{"formula": "ordered Sb2S1.5Se1.5", "sg": "P21/m", "xc": "r2SCAN+D3(BJ)", "smallest first-neighbour distance of antimony [Å]": 2.464, "longest Sb bond length in the first coordination shell [Å]": 3.474}
{"formula": "Al3As2Sb", "sg": "Cm", "xc": "DFT (r2SCAN)", "smallest first-neighbour distance of antimony [Å]": 2.626, "longest Sb bond length in the first coordination shell [Å]": 2.659}
{"formula": "BiSbSTe2", "sg": "Pm", "xc": "DFT (PBEsol)", "smallest first-neighbour distance of antimony [Å]": 2.589, "longest Sb bond length in the first coordination shell [Å]": 2.732}
{"formula": "AuSn8Sb", "sg": "C222", "xc": "DFT (PBEsol)", "remark": "doubtful: the k-mesh, or the interpolation on it, may be too coarse", "smallest first-neighbour distance of antimony [Å]": 3.088, "longest Sb bond length in the first coordination shell [Å]": 3.167}
{"formula": "InNi2Sb", "sg": "P21", "xc": "DFT (PBEsol)", "smallest first-neighbour distance of antimony [Å]": 2.500, "longest Sb bond length in the first coordination shell [Å]": 2.804}
{"formula": "BiSbSe3", "sg": "Cc", "xc": "DFT (PBE)", "smallest first-neighbour distance of antimony [Å]": 2.673, "longest Sb bond length in the first coordination shell [Å]": 2.745}
{"formula": "BiSb", "sg": "P2/c", "xc": "DFT (PBEsol)", "smallest first-neighbour distance of antimony [Å]": 2.929, "longest Sb bond length in the first coordination shell [Å]": 3.504}
{"formula": "BiSbO4", "sg": "P-4m2", "case": "P = 15 GPa", "xc": "DFT (PBEsol)", "remark": "doubtful", "smallest first-neighbour distance of antimony [Å]": 2.082, "longest Sb bond length in the first coordination shell [Å]": 2.082}
{"formula": "SbGaSe2Te", "sg": "Cm", "xc": "PBE+D3(BJ)", "smallest first-neighbour distance of antimony [Å]": 2.752, "longest Sb bond length in the first coordination shell [Å]": 3.055}
{"formula": "LiSbS2", "sg": "C2/c", "case": "uniaxial [010] strain of +1.6%, laterally clamped", "xc": "DFT (PBEsol)", "remark": "doubtful", "smallest first-neighbour distance of antimony [Å]": 2.553, "longest Sb bond length in the first coordination shell [Å]": 2.870}
{"formula": "In6PAs3Sb2", "sg": "P3m1", "case": "(0001)-plane biaxial strain: +1.2%", "xc": "DFT (PBE)", "remark": "doubtful: the k-mesh, or the interpolation on it, may be too coarse", "smallest first-neighbour distance of antimony [Å]": 3.101, "longest Sb bond length in the first coordination shell [Å]": 3.137}
{"formula": "Li2H2SbCl", "sg": "Pm", "xc": "DFT (PBE)", "smallest first-neighbour distance of antimony [Å]": 1.719, "longest Sb bond length in the first coordination shell [Å]": 1.719}
{"formula": "Bi2Sb4SeTe8", "sg": "Cm", "xc": "r2SCAN+D3(BJ)", "smallest first-neighbour distance of antimony [Å]": 2.747, "longest Sb bond length in the first coordination shell [Å]": 3.216}
{"formula": "In4GaPSb4", "sg": "Cm", "xc": "DFT (PBE)", "smallest first-neighbour distance of antimony [Å]": 2.684, "longest Sb bond length in the first coordination shell [Å]": 2.886}
{"formula": "Al4Ga2As3Sb3", "sg": "Cm", "xc": "DFT (PBEsol)", "smallest first-neighbour distance of antimony [Å]": 2.605, "longest Sb bond length in the first coordination shell [Å]": 2.670}
{"formula": "BiSbNb2Cl16", "sg": "C2", "xc": "PBE+D3(BJ)", "smallest first-neighbour distance of antimony [Å]": 2.378, "longest Sb bond length in the first coordination shell [Å]": 2.378}
{"formula": "BiInSb2Te6", "sg": "Cm", "xc": "PBE+D3(BJ)", "smallest first-neighbour distance of antimony [Å]": 2.941, "longest Sb bond length in the first coordination shell [Å]": 3.232}
{"formula": "KSbSe2", "sg": "P2/c", "xc": "DFT (PBE)", "smallest first-neighbour distance of antimony [Å]": 2.602, "longest Sb bond length in the first coordination shell [Å]": 2.947}
{"formula": "RhSr4SbO8", "sg": "C2/m", "xc": "DFT (PBEsol)", "smallest first-neighbour distance of antimony [Å]": 1.973, "longest Sb bond length in the first coordination shell [Å]": 2.001}